| formula | case | method | remark | one-sigma scatter of initial-state 1s BE shifts among In atoms [eV] | min. In 1s ΔEB (initial state, vs. mean) [eV] | initial-state EB,max − ⟨EB⟩ for the In 1s level of these atoms [eV] |
|---|---|---|---|---|---|---|
| amorphous indium-zinc oxide (1:5 In:Zn) | 12 In atoms, non-defective cell, melt-quench realization 3 | DFT (r2SCAN) | not checked against measurements; a learned potential made the glass | 0.31 | -0.54 | 0.50 |